DFT results

Crystal & Case & Method & Remark & E$_{seg}$ at the most stable site vs. the same site type in bulk MoSi$_{2}$ (negative if bound) [eV] \\
\hline
MoSi$_{2}$ (C11b structure) with Mo replaced by Mg at the (112)[1$\bar{1}$0] STGB & solute concentration per unit boundary area: 1.22 nm⁻² & RPBE & not checked against measurements & -1.13 \\